DFT results

Q: What does r²SCAN give for Zr₃Fe₂Co [P4/mmm]?
A: The volume scaling exponent of the magnetic moment is 4.73 and the bulk modulus B is 89.8 GPa.

Task: estimate the r²SCAN result for Ti₁₀Sn₆Si [P-31m].
Answer: volume scaling exponent of the magnetic moment 6.52 and bulk modulus B 117 GPa

Q: What does r2SCAN+U give for Ca₄MgNi₃Si₈O₂₄ [C2]?
A: The volume scaling exponent of the magnetic moment is -0.01 and the bulk modulus B is 119 GPa.

Task: estimate the r²SCAN result for SrFeSn3 [I4mm].
Answer: volume scaling exponent of the magnetic moment 1.34 and bulk modulus B 49.9 GPa

Task: estimate the r²SCAN result for ScMg₃Ni₄ [P4/mmm].
Answer: volume scaling exponent of the magnetic moment 4.12 and bulk modulus B 97.1 GPa

Task: estimate the r²SCAN result for Co₂PdP [Cmcm].
Answer: volume scaling exponent of the magnetic moment 0.83 and bulk modulus B 191 GPa

Q: What does r²SCAN give for ScMnCo2C [P4/mmm]?
A: The volume scaling exponent of the magnetic moment is 2.37 and the bulk modulus B is 131 GPa.

Q: What does r2SCAN+U give for MnSc₃O₇ [P2₁]?
A: The volume scaling exponent of the magnetic moment is 0.41 and the bulk modulus B is 183 GPa.

Task: estimate the r²SCAN result for BaFeIrP₂ [I-4m2].
Answer: volume scaling exponent of the magnetic moment 1.60 and bulk modulus B 79.5 GPa

Q: What does r²SCAN give for TiVRh [Cmmm]?
A: The volume scaling exponent of the magnetic moment is 4.33 and the bulk modulus B is 168 GPa.

Task: estimate the r²SCAN result for Mn₂CoGe [P4/mmm].
Answer: volume scaling exponent of the magnetic moment 0.42 and bulk modulus B 131 GPa

Task: estimate the r²SCAN result for Fe₂Ni₈Rh [C2/m].
Answer: volume scaling exponent of the magnetic moment 0.55 and bulk modulus B 214 GPa

Q: What does r²SCAN give for Co₅Ru [Amm2]?
A: The volume scaling exponent of the magnetic moment is 0.87 and the bulk modulus B is 229 GPa.

Q: What does r²SCAN give for La₄Mg₃Fe [P4/mmm]?
A: The volume scaling exponent of the magnetic moment is 0.43 and the bulk modulus B is 35.4 GPa.

Q: What does r²SCAN give for Sc₅MgIn₆ [Immm]?
A: The volume scaling exponent of the magnetic moment is 0.44 and the bulk modulus B is 69.0 GPa.

Q: What does r²SCAN give for FeWN₂ [P6₃/mmc]?
A: The volume scaling exponent of the magnetic moment is 0.12 and the bulk modulus B is 295 GPa.